[HSE06] m-HfO2, Zr_Hf–Y_Hf complex, q = 0, S = 1/2, approximately C1 symmetry: net spin on all the Hf atoms = -0.03 electrons, net spin on all the O atoms = 1.04 electrons, net spin on all the Y atoms = 0.00 electrons, net spin on all the Zr atoms = 0.00 electrons